Computed values

ωB97X-D3(BJ) run on oxidative addition reaction CoCl2 + SiH2Cl2 → CoH(SiHCl2)Cl2 in the gas phase (remark: a species has a lower, rearranged form) finished: q(Co) (Hirshfeld, product) = 0.25 e